{"compound": "TaCl4 + Br⁺ + 2e⁻ channel in the electron ionization of gas-phase TaCl4Br", "method": "CCSD(T)//ωB97X-D3(BJ)", "remark": "not checked against measurements", "0 K thermochemical threshold energy [eV]": 14.59}
{"compound": "oxygen vacancy (V_O) in the vicinity of the β-Ga2O3(-201)/amorphous Al2O3 interface", "system": "at a depth of 1.0 Å in amorphous Al2O3 from interface 2", "method": "r2SCAN", "remark": "one site in one model; one charge is only metastable; the same calculation in HSE06 missed its lab check", "defect transition energy (+1/0) measured upward from the top of the β-Ga2O3 valence band [eV]": 3.23}
{"compound": "α-quartz SiO2", "space_group": "P3221", "system": "Mg on Si's site next to interstitial Na, charge -1", "method": "r2SCAN", "2-atom average of the Si net atomic charge (Bader) at 4.1 Å from the defect center [e]": 3.24, "Bader atomic charge at a single O site (distance to defect centre: 4.4 Å) [e]": -1.63}
{"compound": "clean wurtzite ZnO(10-10)", "system": "surface Zn atom (bonded to 3 O, and to Si of the adsorbate; 0.3 Å above the adsorbate-free surface's top heavy atom) beside the adsorbed product of the step Si2Cl6 → SiCl3* + SiCl3* (SiCl3 = trichlorosilyl), coverage 0.75 × 10¹⁴ cm⁻²", "method": "HSE06 ΔSCF on r2SCAN+rVV10 geometries", "remark": "its lab check passed, but had no case like this; its calibration, in a metal, may not carry over; the product may have lower forms", "binding energy Eb of the zinc 2p3/2 level with respect to the vacuum level of the surface without adsorbates (calibrated to one measured line) [eV]": 1026.95}
{"compound": "sinoite (Si2N2O)", "system": "manganese atom occupying a silicon lattice site, total spin moment of 4 μB in the -1 charge state and 5 μB in the -2 charge state", "method": "HISS", "remark": "such values missed their lab check", "reorganisation energy λ for q = -1, starting at the q = -2 equilibrium geometry [eV]": 1.14, "SHR in charge state -1, from the geometry of charge state -2": 23, "effective phonon energy at charge -1, -1/-2 configuration coordinate [meV]": 43, "reorganisation energy λ for q = -2, starting at the q = -1 equilibrium geometry [eV]": 1.14, "SHR in charge state -2, from the geometry of charge state -1": 24, "effective phonon energy at charge -2, -1/-2 configuration coordinate [meV]": 40}
{"compound": "bare (111)-oriented rhodium surface", "system": "ordered monolayer of the phosphonic acid C4H11O3P (R-PO(OH)2 → RPO3H* + ½ H2, R = butyl), 3.22 molecules per square nanometre, with 1 in the computational cell", "method": "rev-vdW-DF2", "remark": "this kind of calculation missed its lab check; such tilts were far too large", "tail tilt angle θ from the surface normal [deg]": 66}
{"compound": "bare monoclinic ZrO2(-111)", "system": "surface Zr atom (bonded to H and 6 O; 0.9 Å below the adsorbate-free surface's top heavy atom; one of 2 alike) beside intact adsorbed SiH4, coverage 0.75 per nm²", "method": "r2SCAN ΔSCF on r2SCAN+rVV10 geometries", "remark": "its lab check passed, but had no case like this; at best metastable, as a reacted form is lower; less sure for a transition metal in a compound", "XPS chemical shift of Zr 3d5/2 from the substrate component [eV]": -0.15, "initial-state contribution to the Zr 3d5/2 core-level shift relative to the substrate peak [eV]": -0.15, "core-hole screening contribution to the Zr 3d5/2 BE shift relative to the substrate signal [eV]": 0.00}
{"compound": "amorphous In-Ga oxide (In:Ga = 1:5)", "system": "Ga atom (bonded to 4 O at 1.79 to 1.92 Å), defect-free, quenched sample 3", "method": "HSE06 on r2SCAN geometries", "remark": "such values missed their lab check; a learned potential made the glass", "⁷¹Ga quadrupolar coupling constant C_Q [MHz]": 15.1}